Calculations on Mg₅Cu₂Ga₅ [C2/m] with r²SCAN yield a volume of 18 Å³/atom.

With r²SCAN+rVV10, we obtain for W₃MoSe₂S₆ [P3m1] a volume of 19 Å³/atom.

With r²SCAN+U+rVV10, we obtain for Cs₂CuPdCl₆ [I4/mmm] a volume of 25 Å³/atom.

With r²SCAN, we obtain for MgSc₂Se₃ [Immm] a volume of 20 Å³/atom.